ωB97M-V/C-PCM//B3LYP-D4 predicts that the aqueous cleavage of the Sc-O bond of ScF2(H2O)-OSc(OH)2(H2O) (a cluster model of Sc2O3) by HF with H3O⁺ (3 further explicit waters, etchant at 1 mol/L, its parts already together, a path on which the metal first binds the new group) (remark: this method missed its lab check; the change with temperature is unreliable; the metal has fewer neighbors than in many solids, so may react far more easily than its film; the metal may hold too few waters; ωB97M-V's barriers on metals are below measured ones; forms with a further bridge, which can be much lower, were left out) has a base-10 logarithm of the per-bond Eyring rate in s⁻¹ at 80 °C and a pre-associated etchant concentration of 1 mol L⁻¹ of 5.1.

ωB97M-V/C-PCM//B3LYP-D4 predicts that the breaking of the Ge-Si bond in a cluster model of SiGe, Ge(SiH3)(OH)2-SiH3, on reaction with H3PO4 in the aqueous phase (microsolvated by 3 additional H2O, c(etchant) = 1 mol/L, direct path without an adduct) (remark: this method missed its lab check; the change with temperature is unreliable; ωB97M-V's barriers for Ge and SiGe are far above those from measured etch rates) has a log10 of the reaction rate per bond in 1/s from the Eyring equation at 80 °C with 1 M etchant of -13.8 and a log10 of the reaction rate per bond in 1/s from the Eyring equation at 160 °C with 1 M etchant of -11.0.

LC-ωPBE-D3(BJ)/SMD//B3LYP-D4 predicts that the Si(OH)3-OAs(OH)2 + HF2⁻ reaction in water (Si–O cleavage, cluster model of arsenic-doped oxide) (3 additional explicit H₂O, etchant at 1 mol L⁻¹, associative reaction path) (remark: this method missed its lab check; the change with temperature is unreliable) has a log10 of the reaction rate per bond in 1/s from the Eyring equation at 80 °C with 1 M etchant of 3.1.

ωB97M-V/C-PCM//B3LYP-D4 gives the aqueous cleavage of the Si-O bond of Si(OH)3-OH by F⁻ (3 further explicit waters, etchant at 1 mol/L, associative path) (remark: this method missed its lab check; the change with temperature is unreliable) a log10 of the reaction rate per bond in 1/s from the Eyring equation at 80 °C with 1 M etchant of 1.2.